Calculated properties

Mg2Pb2SnS5 [R3m, no. 160], ε_[0001] = +1.2%, uniaxial | r2SCAN | mean lateral strain ε_lat -0.386 %
TiSi2C3 [I-4m2, no. 119], ε_[001] = +0.75%, uniaxial | r2SCAN | mean lateral strain ε_lat -0.214 %
PdPt2Sb2 [R-3m], +2% uniaxial strain along [1-100] | r2SCAN | mean lateral strain ε_lat -0.822 %
Al3P2Sb [P3m1, no. 156], ε_[11-20] = -2.4%, uniaxial | r2SCAN | mean lateral strain ε_lat 0.561 %
ordered Mg0.5Zn0.5S [I-42d, no. 122], ε_[110] = +1%, uniaxial | HSE06 | mean lateral strain ε_lat -0.329 %
CuAu-ordered In0.5Ga0.5P [P-4m2, no. 115], ε_[001] = -0.5%, uniaxial | r2SCAN | mean lateral strain ε_lat 0.165 %
ordered Bi2Se0.5Te2.5 [R-3m, no. 166], ε_[1-100] = +0.8%, uniaxial | r2SCAN+rVV10 | mean lateral strain ε_lat -0.270 %
Fe5Ni [P4/mmm, no. 123], ε_[001] = +3%, uniaxial | r2SCAN (remark: not the ground state) | mean lateral strain ε_lat -0.845 %
ordered In0.2Al0.8P0.2As0.8 [R3m, no. 160], ε_[0001] = +0.75%, uniaxial | r2SCAN | mean lateral strain ε_lat -0.152 %
Na2PbHgCl6 [R3, no. 146], ε_[1-100] = +0.75%, uniaxial | r2SCAN | mean lateral strain ε_lat -0.287 %
Sc3Pd2Ni [P4/mmm, no. 123], ε_[110] = -1%, uniaxial | r2SCAN | mean lateral strain ε_lat 0.335 %
Ga2Sb [P63/mmc, no. 194], ε_[0001] = -1.2%, uniaxial | r2SCAN | mean lateral strain ε_lat 0.467 %
MgIn2HfO6 [R3], -3% uniaxial strain along [11-20] | HSE06 | mean lateral strain ε_lat 1.062 %
wurtzite ZnO [P63mc, no. 186], ε_[11-20] = -1%, uniaxial | r2SCAN | mean lateral strain ε_lat 0.365 %
2H-MoTe2 [P63/mmc, no. 194], ε_[11-20] = +0.5%, uniaxial | r2SCAN+rVV10 | mean lateral strain ε_lat -0.119 %
InAl2N3 [P-3m1, no. 164], ε_[1-100] = +1%, uniaxial | r2SCAN | mean lateral strain ε_lat -0.216 %